Formula & Space group & Case & Method & Remark & Result & experiment \\
\hline
V & Im-3m & - & BLYP & - & density of states N(E) averaged over approximately E$_F$ ± 0.2 eV 1.928 states/eV per atom; average electron speed at the Fermi level 3.724 10⁵ m/s; directionally averaged bare plasma frequency 7.955 eV; orientation-averaged ρλ product 3.515 10⁻¹⁶ Ω m² & plasma energy 5.29 eV (from infrared Drude fit, optical) \\
CaLaAg$_4$ & Imm2 & - & DFT (PBEsol) & - & density of states N(E) averaged over approximately E$_F$ ± 0.2 eV 0.592 states/eV per atom; Voigt–Reuss–Hill shear modulus 18.36 GPa; aggregate Young's modulus Y (VRH) 50.34 GPa; Poisson's ratio (Hill) 0.371; longitudinal wave velocity of the polycrystalline aggregate 3.480 km/s; shear sound speed (polycrystalline) 1.577 km/s & - \\
Ir$_5$LiAl$_4$ & P4/mmm & in the Ir$_5$ZnAl$_4$ lattice & LAK & - & density of states N(E) averaged over approximately E$_F$ ± 0.2 eV 0.242 states/eV per atom & - \\
In4HgSeTe2 & P2/m & at 1 GPa & r2SCAN meta-GGA & - & density of states N(E) averaged over approximately E$_F$ ± 0.2 eV 0.366 states/eV per atom & - \\
Hg7Sn & Fm-3m & - & DFT (PBEsol) & - & density of states N(E) averaged over approximately E$_F$ ± 0.2 eV 0.323 states/eV per atom & - \\
TiCoAgCu & P4mm & - & HSEsol & - & density of states N(E) averaged over approximately E$_F$ ± 0.2 eV 0.663 states/eV per atom; average electron speed at the Fermi level 2.727 10⁵ m/s & - \\
Y$_2$SbTe & P4/mmm & - & HSE06 hybrid DFT & - & density of states N(E) averaged over approximately E$_F$ ± 0.2 eV 0.311 states/eV per atom; average electron speed at the Fermi level 8.371 10⁵ m/s; Voigt–Reuss–Hill shear modulus 39.21 GPa; aggregate Young's modulus Y (VRH) 98.30 GPa; C11 115.0 GPa; C12 65.81 GPa & - \\
Pt$_7$Ni$_2$ & P-31m & under an applied pressure of 2.5 GPa & HSEsol & - & density of states N(E) averaged over approximately E$_F$ ± 0.2 eV 0.496 states/eV per atom; DOS spin polarization near E$_F$ -4.79 %; largest single-site spin moment (m$_{max}$) 1.440 μB & - \\
Hf$_3$NbCN$_3$ & Pmmm & in the Hf$_3$ZrCN$_3$ lattice & DFT (PBEsol) & - & density of states N(E) averaged over approximately E$_F$ ± 0.2 eV 0.314 states/eV per atom & - \\
LuAu$_4$ & I4/mmm & - & HSE06 hybrid DFT & - & density of states N(E) averaged over approximately E$_F$ ± 0.2 eV 0.360 states/eV per atom & - \\
gray antimony (Sb) & - & (10-10) biaxial strain, ε = +3% & DFT (PBEsol) & - & density of states N(E) averaged over approximately E$_F$ ± 0.2 eV 0.100 states/eV per atom; elastic strain energy 11.40 meV per atom; average in-plane stress (tensile positive) 1.887 GPa & - \\
Li3Ga & Fm-3m & -2.4% biaxial strain in the (110) plane & MVS & - & density of states N(E) averaged over approximately E$_F$ ± 0.2 eV 0.358 states/eV per atom; average electron speed at the Fermi level 8.864 10⁵ m/s & - \\
ZnRh$_2$Ga & Fm-3m & - & AM05 & - & density of states N(E) averaged over approximately E$_F$ ± 0.2 eV 0.276 states/eV per atom; average electron speed at the Fermi level 7.668 10⁵ m/s & - \\
YRuRhAs2 & I-4m2 & - & WC & - & density of states N(E) averaged over approximately E$_F$ ± 0.2 eV 0.454 states/eV per atom & - \\
WMo$_2$AlN$_4$ & P3m1 & - & HSE06 hybrid DFT & - & density of states N(E) averaged over approximately E$_F$ ± 0.2 eV 0.425 states/eV per atom & - \\
ZrIr$_2$In & Fm-3m & - & PBEsol+SOC & - & density of states N(E) averaged over approximately E$_F$ ± 0.2 eV 0.886 states/eV per atom; average electron speed at the Fermi level 2.891 10⁵ m/s & - \\
Hf$_3$TiC$_2$N$_2$ & P-6m2 & - & r2SCAN meta-GGA & - & density of states N(E) averaged over approximately E$_F$ ± 0.2 eV 0.280 states/eV per atom & - \\
Hf3TaO & Pm-3m & +3% uniaxial strain along [110] & HSE06 hybrid DFT & - & density of states N(E) averaged over approximately E$_F$ ± 0.2 eV 0.358 states/eV per atom; elastic strain energy 12.43 meV per atom; σ$_{uniaxial}$ (tensile > 0) 7.329 GPa & - \\
Pd$_4$Zn$_2$GaSn & P4/mmm & - & r2SCAN+SOC & - & density of states N(E) averaged over approximately E$_F$ ± 0.2 eV 0.367 states/eV per atom & - \\
Pd$_5$SnSe$_2$ & I4/mmm & (001) biaxial strain, ε = +3% & r2SCAN+D3(BJ) & - & density of states N(E) averaged over approximately E$_F$ ± 0.2 eV 0.499 states/eV per atom; average in-plane stress (tensile positive) 2.721 GPa & - \\
Zr3ZnC & Pm-3m & - & r2SCAN meta-GGA & - & density of states N(E) averaged over approximately E$_F$ ± 0.2 eV 0.465 states/eV per atom; directionally averaged bare plasma frequency 3.870 eV; orientation-averaged ρλ product 15.83 10⁻¹⁶ Ω m² & - \\
Ge$_5$C & Imm2 & - & HSE06 hybrid DFT & - & density of states N(E) averaged over approximately E$_F$ ± 0.2 eV 0.021 states/eV per atom & - \\
Hf2TaC3 & I4/mmm & - & WC & - & density of states N(E) averaged over approximately E$_F$ ± 0.2 eV 0.218 states/eV per atom & - \\
ZrNb$_3$C$_3$ & R3m & under an applied pressure of 4.5 GPa & r2SCAN+SOC & doubtful: the average over energy may be far from the value at the Fermi level itself, and can even change the other way & density of states N(E) averaged over approximately E$_F$ ± 0.2 eV 0.621 states/eV per atom & - \\